Computed values

r²SCAN+rVV10 run on Bi₂Sb₂GeTe₇ (#164), random substitutional alloy finished: mean first-shell distance R for Bi–Te pairs = 3.15 angstrom, mean first-shell distance R for Sb–Te pairs = 3.09 angstrom
r2SCAN meta-GGA run on hexalithium uranate (#166), (Li_U + U_Li) defect complex, charge: 0 finished: formation energy of a close antisite pair = 5.39 eV